crystal; case; method; result
MoF6 adsorbed on bare TiN(100); coverage 0.86 per nm², intact; r2SCAN+rVV10; "shortest bond from adsorbate Mo to surface N 2.11 Å; shortest bond from adsorbate F to surface Ti 1.99 Å; largest change in Mo-F bond length on adsorption 0.279 Å"
Mo(NH2)(CO)3 adsorbed on the Mo/N-terminated (001) surface of β-Mo2N; -; rev-vdW-DF2; "shortest Mo–N bond length between adsorbate and surface 2.26 Å; shortest bond from adsorbate Mo to surface Mo 2.67 Å; shortest C–Mo bond length between adsorbate and surface 2.17 Å; shortest O–Mo bond length between adsorbate and surface 2.21 Å; shortest N–Mo bond length between adsorbate and surface 2.19 Å; maximum Mo–C bond distance in the adsorbate 2.08 Å"